When gaseous Zr(OtBu)⁺ (triplet, cation of: (tert-butoxo)zirconium) is calculated with ωB97X-D3(BJ), the ZPE correction is 3.436 eV.
When the Kr–Ru pair (neutral atoms, isolated) (lowest electronic state found, relative to the separated-atom limit) is calculated with scalar-relativistic Hartree-Fock (remark: not checked against measurements), the pair interaction energy at an interatomic distance of 2.4 Å is 1.347 eV, the pair interaction energy at an interatomic distance of 2.6 Å is 0.788 eV, the pair interaction energy at an interatomic distance of 2.8 Å is 0.492 eV, the pair interaction energy at an interatomic distance of 3 Å is 0.321 eV and the pair interaction energy at an interatomic distance of 3.25 Å is 0.194 eV.
When an interstitial He atom (He_i) in N1 Ti1 (space group Fm-3m) (ground-state configuration, 4 N and 4 Ti around He, gaseous He as reservoir) is calculated with PBEsol on rescaled r2SCAN geometries (remark: not checked against measurements), the energy of solution ΔE_sol (ZPE not included) is 4.99 eV and the ΔE_sol (with r2SCAN ZPE correction) is 5.14 eV.
When SiHCl2* → SiCl2* + H* on Ir(111) is calculated with harmonic transition-state theory on rev-vdW-DF2 (remark: this method missed its lab check on barriers; the saddle is mainly another motion than the bond's breaking), the log10 of the forward rate coefficient in s⁻¹ at 200 °C is 11.4, the log10 of the forward rate coefficient in s⁻¹ at 300 °C is 11.5, the log10 of the forward rate coefficient in s⁻¹ at 400 °C is 11.6 and the log10 of the reverse rate constant in s⁻¹ at 300 °C, per site at unit coverages is 3.3.